DFT results

r2SCAN run on LaCu2AlS4 (space group I222, orthorhombic) finished: energy above hull = 78 meV/atom, cohesive energy = 4.65 eV/atom, density = 4.44 g/cm³